When the (100) facet of ordered In0.8Al0.2P [I-4m2] (film 6.1 angstroms in thickness) is calculated with HSEsol, the electron affinity χ is 4.59 eV.

We ran HSE06 on the (10-10) surface of Pb2CdSe3 [P-3m1] (7.3 Å film) and found that its electron affinity χ is 3.74 eV.

When the (010) facet of Al5NAs4 [Cm] (film 7.7 angstroms in thickness) is calculated with LDA, the electron affinity χ is 4.08 eV.

When the (11-20) facet of LuCuSi [P63/mmc] (film 4.1 angstroms in thickness) is calculated with N12, the electron affinity χ is 3.56 eV.

When the (100) facet of CuIn2AsSe2 [I-4m2] (film 8.4 angstroms in thickness) is calculated with PBEsol, the electron affinity χ is 4.45 eV.

We ran r2SCAN+D3(BJ) on the (010) facet of BaZn2Sb2 [Pnma] (film 9.0 angstroms in thickness) and found that its electron affinity χ is 2.90 eV.

We ran LDA on the (10-10) facet of SrPb2Te3 [P-3m1] (film 11.9 angstroms in thickness) and found that its electron affinity χ is 4.24 eV.

When the (100) surface of InGa3Al2P6 [C2] (5.9 Å film) is calculated with BEEF-vdW, the electron affinity χ is 5.10 eV.

We ran HSEsol on the (001) facet of Sc2InN3 [Cmcm] (film 4.5 angstroms in thickness) and found that its electron affinity χ is 2.24 eV.

We ran LDA on a sheet of Mo4S5Se2Te (remark: doubtful) and found that its electron affinity χ is 4.12 eV.

When the (100) surface of La2NBi [P4/nmm] (9.5 Å film) is calculated with r2SCAN, the electron affinity χ is 2.30 eV.

We ran PBEsol on the (010) facet of RbHS [P21/m] (film 5.0 angstroms in thickness) and found that its electron affinity χ is 1.71 eV.

When a sheet of Ca2HgBr6 [C2/m] (4 layers) is calculated with TASK, the electron affinity χ is 4.66 eV.

We ran PBEsol+D3 on an isolated sheet of AsSeCl [C2/m] (2-layer slab) and found that its electron affinity χ is 4.58 eV.

When a neutral S vacancy (V_S) (site 2 of 3) in a sheet of Sb2S3 (supercell of 30 atoms) is calculated with LDA, the electron affinity χ is 4.16 eV.

We ran r2SCAN on the (110) facet of InBN2 [I-42d] (film 9.5 angstroms in thickness) and found that its electron affinity χ is 3.98 eV.